Q: What does r²SCAN on HSE06 geometries give for substitutional Ni on the Ti site (NiTi) in rutile (titanium dioxide) (charge +2, spin 1, about Cs symmetry, nucleus: Ti with 6 O at 1.81 to 2.20 Å, 2.2 Å from the atom with the most spin) (remark: hardly checked against measurements for such a metal; a lower, rearranged state exists; the ground state is unsure; in a test radical the isotropic part was over 25% off the all-electron value)?
A: The ⁴⁷Ti isotropic hyperfine coupling constant is 3.59 MHz and the ⁴⁷Ti anisotropic hyperfine coupling b (A∥ = a + 2b) is -0.04 MHz.